La6IO12 (R-3, No. 148) by DFT (r2SCAN) → number of electrons in occupied 5d states per La atom 1.1, centre of gravity of the occupied La 5d states with respect to the top of the valence band -3.35 eV, number of electrons in occupied 4f states per La atom 0.2, centre of gravity of the occupied La 4f states with respect to the top of the valence band -2.42 eV, number of electrons in occupied 5p states per I atom 1.9, centre of gravity of the occupied I 5p states with respect to the top of the valence band -7.00 eV
amorphous As16Te58Se26 by DFT (r2SCAN) → static dielectric constant 24.454